| compound | symmetry | case | theory | remark | axial ⁹¹Zr hyperfine coupling b (A∥ = a + 2b) [MHz] |
|---|---|---|---|---|---|
| m-ZrO₂ | - | silver-on-zirconium substitution, charge +2, spin 1/2, about C1 symmetry, nucleus: Zr with 7 O at 2.03 to 2.28 Å, 2.17 Å from the atom with the most spin | PBEsol on HSE06 geometries | a lower, rearranged state exists; the isotropic part lacks core polarization | 0.11 |
| ZrHfO₄ | Pc | defect pair of a gallium-on-hafnium substitution and a silicon-on-hafnium substitution, polar orthorhombic phase, Hf and Zr in alternate (001) planes, charge 0, spin 1/2, about C1 symmetry, nucleus: Zr with 7 O at 2.04 to 2.33 Å, 3.45 Å from the atom with the most spin | PBEsol on HSE06 geometries | a lower, rearranged state exists; the isotropic part lacks core polarization | 0.20 |